{"formula": "4H-SiC(0001), with one OH on each top Si atom", "case": "Al atom (bonded to O and 2 C, and to O of the surface) of intact adsorbed AlMe2(OiPr), coverage 1.02 per nm²", "xc": "r²SCAN+rVV10", "remark": "an idealized termination", "bond length Al-O [Å]": 1.79, "bond length Al-C [Å]": 1.96, "bond length Al-O (to the surface) [Å]": 1.93, "height above the adsorbate-free surface's top heavy atom [Å]": 1.9}